Computed values

Within RPBE-D3(0) on r2SCAN+rVV10 geometries, one Br atom on free-standing monolayer 1H-WS2 with one S vacancy in the upper face (remark: r2SCAN+rVV10 missed the one such barrier measured; bonds of the sheet break open; partly strain, at r2SCAN+rVV10's lattice constant) is found to have an energy at the highest point of the path through the sheet, relative to an adatom on the pristine sheet of 7.24 eV.

Within HSE06-D3(BJ) on r2SCAN+rVV10 geometries, one S atom on free-standing monolayer h-BN with a four-atom hole (one N and its three neighbours) (remark: barely checked against measurements; bonds of the sheet break open) is found to have an energy relative to an adatom on the pristine sheet, at its deepest site of -5.99 eV.

Within rev-vdW-DF2 on r2SCAN+rVV10 geometries, one In atom on free-standing monolayer 1H-WSe2 with one Se vacancy in the upper face (remark: the same calculation in r2SCAN+rVV10 missed its lab check) is found to have an energy at the most stable site relative to an adatom on the pristine sheet of -1.20 eV.